Computed values

CdGaON (Pca21)
functional: r2SCAN
largest linear electro-optic coefficient: 3.73 pm/V
largest EO figure of merit n³r: 50.8 pm/V
highest n³r normalized by the relative permittivity in the field direction: 3.97 pm/V

ZnTiO3 (Cmc21)
functional: r2SCAN
largest linear electro-optic coefficient: 41.6 pm/V
largest EO figure of merit n³r: 500 pm/V
highest n³r normalized by the relative permittivity in the field direction: 9.22 pm/V

FeTiTe (F-43m)
functional: r2SCAN
largest linear electro-optic coefficient: 1.89 pm/V
largest EO figure of merit n³r: 159 pm/V
highest n³r normalized by the relative permittivity in the field direction: 4.50 pm/V
refractive index n: 4.384

Sr2MgBi2 (#36)
functional: r2SCAN and r2SCAN+rVV10
largest linear electro-optic coefficient: 2.03 pm/V
largest EO figure of merit n³r: 62.4 pm/V
highest n³r normalized by the relative permittivity in the field direction: 3.85 pm/V